Calculated properties

| compound | system | method | remark | harmonic vibrational frequency [1/cm] | harmonic wavenumber ν̃ of the deuterated analogue (D instead of H) [1/cm] |
|---|---|---|---|---|---|
| OH-terminated α-cristobalite SiO2(101) with 4.9 single Si-OH groups per nm² | band of the Hf-O stretch of OH bonded to Hf (the highest in wavenumber of 3 such; one mode per cell) at the reacting site after the step O-HfCl(OH)2* + H2O → O-Hf(OH)3* + HCl (earlier: HfCl4 binds at O-H and loses Cl as HCl, then H2O replaces the grafted group's Cl with OH, releasing HCl (twice)), 1.6 nm² cell | r2SCAN+rVV10 | such values missed their lab check in r2SCAN+rVV10; the product may have lower forms; less sure, as it couples to atoms that were held | 698 | 679 |